PBEsol gives WPO5 [P4/nmm] (remark: doubtful) a density of states within about 0.4 eV of the Fermi level of 0.375 states/eV per atom.